LiNbO3-type zinc metastannate | r2SCAN meta-GGA | formation enthalpy: -1.74 eV per atom
BiTe4I in P3m1 | HSE06 hybrid DFT | calculated VBM–CBM gap: 0.95 eV
Pt3Zn2Ga (111) in Pmmm | r²SCAN+rVV10 | surface formation energy: 1.76 J m⁻²
BeBON in P-6m2 | r²SCAN+rVV10 | calculated direct band gap: 5.15 eV